DFT results

With r²SCAN+rVV10, we obtain for SiMe3(NMe2) adsorbed on a free monolayer of MoS2, with one top S in 16 missing (not dissociated, surface concentration 0.72E14 cm-2) a shortest nonbonded distance from H of the adsorbed species to S of the substrate surface of 2.85 Å and a largest Si-N bond length change, adsorbed minus free molecule of 0.015 Å.